HSE06 hybrid DFT gives N_i in InGaZnO4 [P2/m, No. 10] (Ga and Zn ordered in rows, charge +2, spin 1/2, about Cs symmetry, nucleus: In with 6 O at 2.10 to 2.39 Å, 3.07 Å from the atom with the most spin, mean of 2 alike) (remark: the isotropic part lacks core polarization) a ¹¹⁵In hyperfine A-tensor eigenvalue with the smallest absolute value of 46.8 MHz, an intermediate-magnitude principal value of the ¹¹⁵In hyperfine tensor of 47.5 MHz and a ¹¹⁵In hyperfine A-tensor eigenvalue with the largest absolute value of 56.6 MHz.
HSE06 hybrid DFT predicts that a Si_In-O_i pair in bixbyite In2O3 [Ia-3, No. 206] (charge 0, spin 1/2, on the In site with 6 O at a mean 2.19 Å, about C1 symmetry, nucleus: In with 6 O at 2.07 to 2.28 Å, 2.07 Å from the atom with the most spin) (remark: this charge is never the stable one; the isotropic part lacks core polarization) has a ¹¹⁵In hyperfine A-tensor eigenvalue with the smallest absolute value of -98.4 MHz, an intermediate-magnitude principal value of the ¹¹⁵In hyperfine tensor of -98.9 MHz and a ¹¹⁵In hyperfine A-tensor eigenvalue with the largest absolute value of -106 MHz.
HSE06 hybrid DFT predicts that Vac_In in cubic InP [F-43m, No. 216] (charge -2, spin 1/2, about C3v symmetry, nucleus: In with 4 P at 2.56 Å, 6.36 Å from the atom with the most spin, mean of 3 alike) (remark: the isotropic part lacks core polarization) has a ¹¹⁵In hyperfine A-tensor eigenvalue with the smallest absolute value of 3.43 MHz, an intermediate-magnitude principal value of the ¹¹⁵In hyperfine tensor of 3.97 MHz and a ¹¹⁵In hyperfine A-tensor eigenvalue with the largest absolute value of 13.7 MHz.
HSE06 hybrid DFT predicts that an In_Hf-Vac_O pair in m-HfO2 (charge -2, spin 1/2, on the O site with 3 Hf at a mean 2.08 Å, about C1 symmetry, nucleus: In with 3 O at 2.17 to 2.36 Å, part of the defect, 3.06 Å from the atom with the most spin) (remark: the isotropic part lacks core polarization) has a ¹¹⁵In hyperfine A-tensor eigenvalue with the smallest absolute value of -290 MHz, an intermediate-magnitude principal value of the ¹¹⁵In hyperfine tensor of -336 MHz and a ¹¹⁵In hyperfine A-tensor eigenvalue with the largest absolute value of -343 MHz.
HSE06 hybrid DFT gives an Al_Si-In_Si pair in diamond cubic Si [Fd-3m, No. 227] (charge -1, spin 1/2, about C3v symmetry, nucleus: In with 3 Si at 2.52 Å and 1 Al at 2.71 Å, part of the defect, 2.71 Å from the atom with the most spin) (remark: the isotropic part lacks core polarization) a ¹¹⁵In hyperfine A-tensor eigenvalue with the smallest absolute value of -84.5 MHz, an intermediate-magnitude principal value of the ¹¹⁵In hyperfine tensor of -84.5 MHz and a ¹¹⁵In hyperfine A-tensor eigenvalue with the largest absolute value of 347 MHz.